Computed values

Calculations on a (10-10)-cut slab of CsMo3Te3 (cesium molybdenum telluride) (about 9 Å thick, with Na for the outermost Cs) with r²SCAN (remark: doubtful) yield a workfunction of 3.93 eV.

With GGA-PBEsol, we obtain for a (010)-cut slab of TiTaO4 (titanium tantalum oxide) (about 11 Å thick (on the ordered crystal's own axes)) a workfunction of 4.12 eV.

Calculations on a (10-10)-oriented surface of PdPtSb2 (palladium platinum antimonide) (P-3m1, no. 164) (3.6 Å film) with LDA yield a workfunction of 5.27 eV.

With HSE, we obtain for the (100) surface of TaAsTe (Immm) (7.1 Å film) a workfunction of 5.00 eV.

Calculations on a (110)-oriented surface of Sc-Co-Cu compound Sc5Co4Cu (P4/mmm, no. 123) (8.7 Å film) with r²SCAN yield a workfunction of 3.86 eV.

With rev-vdW-DF2, we obtain for a (100)-oriented surface of Hf2IrSi2 (hafnium iridium silicide) (P4/mbm, no. 127) (6.2 Å film) a workfunction of 4.34 eV.

With GGA-PBEsol, we obtain for the (10-10) surface of Fe6SiGe2 (P-62m) (16.7 Å film) a workfunction of 4.75 eV.

With r²SCAN, we obtain for a (101)-oriented surface of V6Ga2C (vanadium gallium carbide) (I4/mmm, no. 139) (13.2 Å film) a workfunction of 4.32 eV.

With GGA-PBEsol, we obtain for a (100)-oriented surface of SrPtAl2Si (strontium platinum aluminum silicide) (I4mm, no. 107) (12.6 Å film) a workfunction of 3.90 eV.

With r²SCAN, we obtain for a (11-20)-oriented surface of Ni-Cu compound NiCu5 (P-3m1, no. 164) (6.3 Å film) a workfunction of 4.43 eV.

With r²SCAN, we obtain for a (11-20)-oriented surface of Mn-Cu-Ga compound MnCuGa (P-6m2, no. 187) (4.1 Å film) a workfunction of 4.59 eV.

With GGA-PBEsol, we obtain for a (110)-oriented surface of Hf-Pd-In compound HfPd2In (P4/mmm, no. 123) (9.5 Å film) a workfunction of 4.27 eV.

With GGA-PBEsol, we obtain for a (111)-oriented surface of Sc6In2N (scandium indium nitride) (Fm-3m, no. 225) (5.1 Å film) a workfunction of 3.96 eV.

Calculations on a (11-20)-oriented surface of HfP2Sb2Zr3 (P3m1, no. 156) (3.8 Å film) with GGA-PBEsol yield a workfunction of 4.62 eV.

Calculations on the (100) surface of Ti3Ta (Imm2) (5.6 Å film) with GGA-PBEsol yield a workfunction of 3.49 eV.

With r²SCAN, we obtain for a (001)-oriented surface of Ca-In-Sn compound Ca3In3Sn2 (Cmcm, no. 63) (16.3 Å film) a workfunction of 3.94 eV.

With r²SCAN, we obtain for the (100) surface of MnFe2Ni3 (C2/m) (3.7 Å film) a workfunction of 4.02 eV.

Calculations on a (010)-oriented surface of V-W-Mo compound V3W3Mo2 (Immm, no. 71) (4.4 Å film) with r²SCAN yield a workfunction of 4.67 eV.

Calculations on the (10-10) surface of Ca3PtGa3Sn2 (P-62m) (12.5 Å film) with GGA-PBEsol yield a workfunction of 3.33 eV.

With HISS, we obtain for a (010)-cut slab of Mn-Fe-Co compound MnFe3Co (about 8 Å thick (on the ordered crystal's own axes), with Ni for the outermost Mn) (remark: doubtful) a workfunction of 4.72 eV.

With HSE12s, we obtain for a (0001) film of Ti3Mo2 (about 9 Å thick ({111} on the underlying cubic axes), with Nb for the outermost Ti) a workfunction of 3.67 eV.

Calculations on the (100) surface of Cd2SSe (Pmmn) (5.8 Å film) with r²SCAN yield a workfunction of 5.02 eV.

Calculations on a (100)-oriented surface of BaAu3Ge (barium gold germanide) (I4mm, no. 107) (4.7 Å film) with r²SCAN yield a workfunction of 3.38 eV.

Calculations on a (10-10)-oriented surface of RuB (ruthenium boride) (P6_3/mmc, no. 194) (7.4 Å film) with r2SCAN+SOC yield a workfunction of 5.05 eV.